Calculated properties

Within HSE06, interstitial H near the pseudomorphic In0.5Ga0.5As/InP(001) interface (3.1 Å into the In0.5Ga0.5As from interface 1, bonded to 1 As at charge +1, bonded to 1 Ga at charge -1) (remark: one site in one model; one charge is only metastable; its depth differs with its charge; this method missed its lab check; includes rebonding) is found to have a mass-weighted displacement ΔQ between the charge states (+1/-1) of 12.4 amu^½ Å.
Within ωB97M-V//ωB97X-D3(BJ), the gas-phase protolysis ReF6 + CH3CH(CH3)OH → Re(CH3CH(CH3)O)F5 + HF (remark: this method missed its lab check on transition metals' reaction enthalpies; strong spin-orbit coupling is left out) is found to have a reaction enthalpy at 298 K of -56.0 kJ/mol, a Gibbs energy of reaction at 100 °C and 1 bar of -46.8 kJ/mol, a Gibbs energy of reaction at 200 °C and 1 bar of -43.8 kJ/mol, a Gibbs energy of reaction at 300 °C and 1 bar of -40.8 kJ/mol and a Gibbs energy of reaction at 400 °C and 1 bar of -37.8 kJ/mol.
Within HISS + one-dimensional multiphonon theory with HSE06 coupling, silver replacing titanium in tetragonal strontium titanate (space group I4/mcm) (net spin 2 μB at charge -1 and 1 μB at charge -2) (remark: depends on the cell's size; may include a distortion of the host itself; other routes probably dominate; depends on where the coupling is taken; such values missed their lab check badly, and real capture can be far faster) is found to have a direct multiphonon capture cross-section at 300 K (hole capture at charge -2) of 1.9e-17 cm².
Within PBEsol ΔSCF on r2SCAN+rVV10 geometries, a Cl atom (bonded to Ta, and to Hf of the surface) of intact adsorbed TaCl5 on surface-fluorinated (-111)-oriented monoclinic HfO2 (fluorine areal density 18.3 nm⁻²) (coverage 0.76 per nm²) (remark: its lab check passed, but had no case like this; the surface is metastable, as it has a lower form; partly dissociated, with a bond stretched by over 18%; a bond of the surface opens) is found to have a core-level Cl 2p3/2 binding energy (from the vacuum level of the adsorbate-free surface, calibrated to one measured line) of 206.07 eV.
Within rev-vdW-DF2, a supported Rh3 cluster on SiO2(101) in the α-cristobalite phase (NH2 density 4.9 nm⁻²) (lowest form found, unreacted with the surface) (remark: the same calculation in r2SCAN+rVV10 missed its lab check; may include a change of the surface itself; an atom lies within the surface; rests on an intact structure that is metastable against reacting with the surface; the surface is metastable, as it has a lower form) is found to have an energy to detach one atom as an isolated adatom of 0.44 eV.
Substitutional Ti on the In site at the In-core 90° Shockley partial in indium phosphide (space group F-43m) (Burgers vector 1/6⟨112⟩, line along ⟨110⟩, glide plane (111), core structure: glide set, with the double-period reconstruction, one defect per 16.7 Å of line) was studied in HSE06 on r2SCAN geometries (remark: not checked against measurements; includes the potential of a charged line, which depends on the cell), where its transition level above the bulk valence band (+1/0, at the core) equals 1.06 eV.
The vacancy-oxygen pair (V_N–O_N) in beta-silicon nitride (space group P63/m) (on the N site with 3 Si neighbours at a mean 1.73 Å and the N site with 3 Si neighbours at a mean 1.74 Å, net spin 0 μB at charge -2 and 1 μB at charge -3) was studied in r²SCAN (remark: such energies were too low in their lab check), where its vertical photoionization energy (electron release from charge -3) equals 1.58 eV and its vertical emission energy if radiative (hole capture at charge -3) equals 3.41 eV.
CH2 adsorbate on Al/Cu-terminated θ-phase CuAl2(101) was studied in optB88-vdW//rev-vdW-DF2 (remark: the same calculation in rev-vdW-DF2 missed its lab check), where its formation energy (against CH4(g) and H2(g)) equals 1.06 eV.
Within rev-vdW-DF2, bond scission CH2CO* → CH2* + CO* on Si-terminated MnP-structure RhSi(011) (b < a < c) bearing 15.2 Si per nm² (1.58 nm² cell) is found to have a C-C distance in the transition state (breaking bond) of 2.12 Å, a magnitude of the transition state's imaginary frequency (rigid slab) of 280 cm-1, a net Bader charge on the adsorbate in the transition state of -1.44 e and a zero-point correction to the forward barrier of -0.09 eV.
breakdown of Si(CH3)3(OH) already adsorbed on tungsten (110) into Si(CH3)3* and OH* was studied in rev-vdW-DF2, where its Si-O distance in the transition state (breaking bond) equals 1.85 Å, its magnitude of the transition state's imaginary frequency (rigid slab) equals 126 cm-1, its net Bader charge on the adsorbate in the transition state equals -0.23 e and its zero-point correction to the forward barrier equals -0.03 eV.
Within DD-RSH-CAM, phosphorus replacing sulfur in ordered ZnSe0.25S0.75 (space group P-43m) (an ordered alloy) is found to have a distance from the P atom to its nearest neighbour, Zn (charge 0) of 2.34 Å, a displacement of the P atom from the lattice site (charge 0) of 0.09 Å, a distance from the P atom to its nearest neighbour, Zn (charge -1) of 2.29 Å and a displacement of the P atom from the lattice site (charge -1) of 0.01 Å.
a free-standing (100) film of 6 cation layers cut from β (C2/m) Ga2O3 (indexed on a 12.2 × 3.0 × 5.8 Å cell, 2×1 cell, bare, doped with 2 N for O and 1 O vacancy per 35 Å² cell, dopants in the second cation layer) was studied in r2SCAN+rVV10 (remark: not checked against measurements; the k-mesh can miss a band edge), where its ionisation energy (face near the dopants) equals 5.94 eV, its ionisation energy (far face) equals 7.13 eV, its electron affinity (face near the dopants) equals 3.99 eV, its electron affinity (far face) equals 5.18 eV and its calculated band gap (counting any surface states) equals 1.95 eV.